DFT results

With PBEsol with a finer k-mesh on r2SCAN+rVV10 geometries, we obtain for a shorted capacitor of monoclinic (P21/c) ZrO2 (001) between Ti-ended TiN(111) electrodes (8 cation planes thick, clamped to the polar phase's lattice, twofold axis a along the polar phase's long axis, rock-salt TiN strained to fit the film, abrupt single-domain model) (remark: not checked against measurements) a total energy of the capacitor minus that of its polar-film counterpart of -16 meV per formula unit. With RPBE on r2SCAN+rVV10 geometries, we obtain for a shorted capacitor of monoclinic (P21/c) Hf0.5Zr0.5O2 (001) between Ti-ended TiN(111) electrodes (8 cation planes thick, ordered alloy, clamped to the polar phase's lattice, twofold axis a along the polar phase's long axis, rock-salt TiN strained to fit the film, abrupt single-domain model) (remark: not checked against measurements; the reference film became distorted at an interface) a total energy of the capacitor minus that of its polar-film counterpart of -55 meV per formula unit and a part of the energy relative to the polar capacitor that comes from the two interfaces and the field of 0.18 J/m². With LDA on r2SCAN+rVV10 geometries, we obtain for a shorted Mo(110)/t-HfO2(100) (P42/nmc)/Mo(110) capacitor (8 cation planes thick, clamped to the polar phase's lattice, pseudocubic indices, fourfold axis in the plane along the polar phase's long axis, bcc Mo strained to fit the film, abrupt single-domain model) (remark: not checked against measurements) a total energy of the capacitor minus that of its polar-film counterpart of 58 meV per formula unit and a part of the energy relative to the polar capacitor that comes from the two interfaces and the field of -0.22 J/m². Calculations on a shorted W(110)/t-HfO2(100) (P42/nmc)/W(110) capacitor (8 cation planes thick, clamped to the polar phase's lattice, pseudocubic indices, fourfold axis in the plane along the polar phase's long axis, bcc W strained to fit the film, abrupt single-domain model) with RPBE on r2SCAN+rVV10 geometries (remark: not checked against measurements) yield a total energy of the capacitor minus that of its polar-film counterpart of 96 meV per formula unit and a part of the energy relative to the polar capacitor that comes from the two interfaces and the field of 0.12 J/m². Calculations on a short-circuited metal-insulator-metal stack of W(110), monoclinic P21/c ZrO2(001) and W(110) (8 cation planes thick, clamped to the polar phase's lattice, twofold axis a along the polar phase's long axis, bcc W strained to fit the film, abrupt single-domain model) with r2SCAN+rVV10 (remark: not checked against measurements) yield a total energy of the capacitor minus that of its polar-film counterpart of -7 meV per formula unit and a part of the energy relative to the polar capacitor that comes from the two interfaces and the field of 0.23 J/m². Calculations on a short-circuited metal-insulator-metal stack of Ru(0001), monoclinic P21/c Hf0.5Zr0.5O2(001) and Ru(0001) (8 cation planes thick, ordered alloy, clamped to the polar phase's lattice, twofold axis a along the polar phase's long axis, hcp Ru strained to fit the film, abrupt single-domain model) with LDA on r2SCAN+rVV10 geometries (remark: not checked against measurements; the electrode is strained by up to 5.9%) yield a total energy of the capacitor minus that of its polar-film counterpart of -26 meV per formula unit and a part of the energy relative to the polar capacitor that comes from the two interfaces and the field of 0.15 J/m². Calculations on a shorted MIM structure with silicon-terminated CoSi2(001) plates and a (100)-oriented P42/nmc HfO2 dielectric (8 cation planes thick, clamped to the polar phase's lattice, pseudocubic indices, fourfold axis in the plane along the polar phase's long axis, fluorite-type CoSi2 strained to fit the film, abrupt single-domain model) with LDA on r2SCAN+rVV10 geometries (remark: not checked against measurements; the electrode is strained by up to 5.6%; the film's middle turned polar) yield a total energy of the capacitor minus that of its polar-film counterpart of 0 meV per formula unit. With r2SCAN+rVV10, we obtain for a shorted Mo(110)/t-ZrO2(100) (P42/nmc)/Mo(110) capacitor (8 cation planes thick, clamped to the polar phase's lattice, pseudocubic indices, fourfold axis in the plane along the polar phase's long axis, bcc Mo strained to fit the film, abrupt single-domain model) (remark: not checked against measurements) a total energy of the capacitor minus that of its polar-film counterpart of 32 meV per formula unit and a part of the energy relative to the polar capacitor that comes from the two interfaces and the field of -0.02 J/m². Calculations on a shorted MIM structure with silicon-terminated CoSi2(001) plates and a (100)-oriented P42/nmc ZrO2 dielectric (8 cation planes thick, clamped to the polar phase's lattice, pseudocubic indices, fourfold axis in the plane along the polar phase's long axis, fluorite-type CoSi2 strained to fit the film, abrupt single-domain model) with PBEsol with a finer k-mesh on r2SCAN+rVV10 geometries (remark: not checked against measurements; the film's middle turned polar) yield a total energy of the capacitor minus that of its polar-film counterpart of 2 meV per formula unit. With r2SCAN+rVV10, we obtain for a short-circuited metal-insulator-metal stack of Mo(110), monoclinic P21/c Hf0.5Zr0.5O2(001) and Mo(110) (8 cation planes thick, ordered alloy, clamped to the polar phase's lattice, twofold axis a along the polar phase's long axis, bcc Mo strained to fit the film, abrupt single-domain model) (remark: not checked against measurements) a total energy of the capacitor minus that of its polar-film counterpart of -10 meV per formula unit and a part of the energy relative to the polar capacitor that comes from the two interfaces and the field of 0.23 J/m². With PBEsol with a finer k-mesh on r2SCAN+rVV10 geometries, we obtain for a short-circuited metal-insulator-metal stack of W(110), monoclinic P21/c Hf0.5Zr0.5O2(001) and W(110) (8 cation planes thick, ordered alloy, clamped to the polar phase's lattice, twofold axis a along the polar phase's long axis, bcc W strained to fit the film, abrupt single-domain model) (remark: not checked against measurements) a total energy of the capacitor minus that of its polar-film counterpart of -8 meV per formula unit.